Simulation summary

DFT-r2SCAN run on GaAlNP (P1) (remark: doubtful: it includes the strain energy of another functional's geometry) finished: energy of mixing from Al2NP and Ga2NP in the R3m structure = -20.70 meV/atom